- monoclinic NaMnGe₂O₆ (C2/c): r²SCAN density 4.57 g/cm³, ΔE vs. competing phases 4 meV atom⁻¹, cohesive energy per atom 4.85 eV per atom
- TlBSe3 (Cc): HSE06 calculated band gap 1.66 eV